Simulation summary

triclinic C38H30S2 (P-1) by r²SCAN+rVV10 => calculated electronic band gap 1.11 eV
tetragonal Y2Pd3PtGa4 (P-4m2) by DFT-r2SCAN => Drude plasma frequency 4.59 eV, rms electron group velocity at EF 4.92 ×10⁵ m/s, resistivity–mean free path product (ρλ) 12.8 ×10⁻¹⁶ Ω m², minimum plasma frequency 3.31 eV, maximum Drude plasma frequency 5.11 eV, product of resistivity and electron mean free path along the most favourable axis 10.2 ×10⁻¹⁶ Ω m²
trigonal RaMnPoO6 (P312) by DFT-r2SCAN => average electron effective mass 0.97 m_0
monoclinic La3Ni2Si4 (C2/m) by DFT-r2SCAN => interband imaginary permittivity ε″ at 0.5 eV 57, interband imaginary permittivity ε″ at 0.75 eV 43, interband imaginary permittivity ε″ at 1 eV 29, interband imaginary permittivity ε″ at 1.25 eV 22, interband imaginary permittivity ε″ at 1.5 eV 19, interband imaginary permittivity ε″ at 2 eV 16
monoclinic LiAg2PuO4 (P2/m) by DFT-r2SCAN => convex hull distance ΔE_hull 28 meV/atom, E_coh per atom 4.56 eV/atom, mass per unit volume 7.67 g/cc, E_form (SOC) -1.853 eV/atom
Sr2NiIn2Sn4 (I4/mmm) by DFT-r2SCAN => In NQCC (absolute value) 90.5 MHz, frequency of the uppermost In NQR line 15.1 MHz, EFG Vzz (Sn) -4.96 ×10²¹ V/m², EFG asymmetry (Sn) 0.52
orthorhombic AmZrF6 (Cmme) by DFT-r2SCAN => dNN(Zr–F) 2.04 Å, dNN(Am–F) 2.51 Å
hexagonal Rb3LaTe2O9 (P6_3/mmc) by DFT-r2SCAN => dNN(Te–O) 1.88 Å, dNN(La–O) 2.39 Å, dNN(Rb–O) 3.02 Å
CaAg2CuF6 (P21/c) by DFT-r2SCAN => convex hull distance ΔE_hull 52 meV/atom, E_coh per atom 3.95 eV/atom, mass per unit volume 5.22 g/cc
Ti4In (Immm) by DFT-r2SCAN => calculated electronic band gap 0.00 eV
trigonal Tl3Fe2PaO6 (P-3m1) by r²SCAN+U => cell volume per atom 20.0 Å³/atom
Bi2IrS4Br (C2/m) by r²SCAN+rVV10 shifted to the HSE06 gap => refractive index at 589 nm at 14° to the c axis 3.20, index of refraction at 589 nm along a principal axis tilted 40° from a 3.69, refractive index nb at 589 nm 3.98